Simulation summary

Q: What does r2SCAN+rVV10 give for one Ne atom in Al₃O₃N glass (at one cell's lowest site, centred 2.24 Å from the nearest atom of the undisturbed glass, closest contact Ne to O 2.38 Å, at rest) (remark: a learned potential made the glass)?
A: The Bader charge of Ne is -0.07 e, the largest displacement of an atom of the glass is 0.22 Å and the strain energy of the glass is 0.17 eV.

Q: What does r2SCAN+rVV10 give for one Ne atom in HfAl₂O₅ glass (at one cell's bottleneck, in a ring of 2 Al, 2 Hf and 4 O atoms, centred 1.65 Å from the nearest atom of the undisturbed glass, closest contact Ne to Al 2.15 Å, at the transition state) (remark: a learned potential made the glass)?
A: The Bader charge of Ne is -0.10 e, the largest displacement of an atom of the glass is 0.53 Å and the strain energy of the glass is 0.79 eV.